We ran a mean-field microkinetic model on r2SCAN+rVV10//rev-vdW-DF2 (worse than guessing on published processes) on thermal ALD of Ir on Ir(100) from Ir(EtCp)(chd), then N2H4 (doses: 10 Pa for 2 s then 100 Pa for 10 s, with 5 s purges, chd: 1,3-cyclohexadiene) (remark: this model missed its lab check; the model has no sink for the precursor's carbon, so any that stays limits growth; no sign that the precursor is stable) and found that its upper temperature limit of the ALD window (scanned from 50 to 400 °C) is 400 °C.